{"compound": "trigonal ZrGe₂O₆", "space_group": "P-31m, No. 162", "method": "SevenNet-0 (machine-learned potential)", "lowest optical phonon at the zone centre (negative if imaginary) [cm⁻¹]": 165.2}
{"compound": "rhombohedral Zr₄CuC₂N", "space_group": "R-3m, No. 166", "method": "MACE-MPA-0 (machine-learned potential)", "lowest optical phonon at the zone centre (negative if imaginary) [cm⁻¹]": 85.50}
{"compound": "orthorhombic LiVF₄", "space_group": "Cmmm, No. 65", "method": "SevenNet-l3i5 (machine-learned potential)", "lowest optical phonon at the zone centre (negative if imaginary) [cm⁻¹]": 69.35}
{"compound": "MnPt7Si2", "space_group": "I4/mmm", "method": "PET-OMat-S (machine-learned potential)", "remark": "not the ground state", "lowest optical phonon at the zone centre (negative if imaginary) [cm⁻¹]": 59.12}
{"compound": "orthorhombic Sc₂InN", "space_group": "Cmcm, No. 63", "method": "GGA-PBEsol", "lowest optical phonon at the zone centre (negative if imaginary) [cm⁻¹]": 55.20}
{"compound": "hexagonal La₃IrPd₂Sn₃", "space_group": "P-62m, No. 189", "method": "PET-OMat-S (machine-learned potential)", "lowest optical phonon at the zone centre (negative if imaginary) [cm⁻¹]": 79.31}
{"compound": "orthorhombic HfZn₂Ga₂", "space_group": "Cmcm, No. 63", "method": "PET-OMat-S (machine-learned potential)", "lowest optical phonon at the zone centre (negative if imaginary) [cm⁻¹]": 64.37}
{"compound": "monoclinic Fe₈Al₂Si", "space_group": "C2/m, No. 12", "method": "PET-OMat-S (machine-learned potential)", "lowest optical phonon at the zone centre (negative if imaginary) [cm⁻¹]": 151.1}
{"compound": "LiYPo2", "space_group": "R-3m", "method": "PET-MAD-S 1.6 (machine-learned potential)", "lowest optical phonon at the zone centre (negative if imaginary) [cm⁻¹]": 67.46}
{"compound": "tetragonal Ba₄LaO₅", "space_group": "I4, No. 79", "method": "SevenNet-l3i5 (machine-learned potential)", "lowest optical phonon at the zone centre (negative if imaginary) [cm⁻¹]": 70.97}
{"compound": "orthorhombic V₃GaC", "space_group": "Cmcm, No. 63", "method": "GGA-PBEsol", "lowest optical phonon at the zone centre (negative if imaginary) [cm⁻¹]": 132.5}
{"compound": "W2S3Te", "space_group": "P2/m", "method": "rVV10", "lowest optical phonon at the zone centre (negative if imaginary) [cm⁻¹]": 20.43}
{"compound": "Pd8SnAs2", "space_group": "P-1", "method": "PET-MAD-S 1.6 (machine-learned potential)", "lowest optical phonon at the zone centre (negative if imaginary) [cm⁻¹]": 64.07}
{"compound": "tetragonal Ru₄FeGa₅", "space_group": "P4/mmm, No. 123", "method": "MACE-MPA-0 (machine-learned potential)", "lowest optical phonon at the zone centre (negative if imaginary) [cm⁻¹]": 58.14}
{"compound": "rhombohedral HgSnBi₂", "space_group": "R-3m, No. 166", "method": "rev-vdW-DF2", "lowest optical phonon at the zone centre (negative if imaginary) [cm⁻¹]": 48.04}
{"compound": "tetragonal Ir₄Co", "space_group": "I4/m, No. 87", "method": "SevenNet-l3i5 (machine-learned potential)", "lowest optical phonon at the zone centre (negative if imaginary) [cm⁻¹]": 98.53}